Calculated properties

According to GFN1-xTB (tight binding), diamond-cubic germanium in No. 227 (remark: without LO-TO splitting) has a highest zone-center phonon of 228 cm⁻¹. When it is measured, the highest zone-centre phonon is 300.7 cm⁻¹ (diamond, single crystal, 298 K, Raman scattering).
At the LAK level, Ta6CN2 in P312 (+1.2% uniaxial strain along [0001]) shows a density of states within about 0.2 eV of the Fermi level of 0.273 states/eV per atom.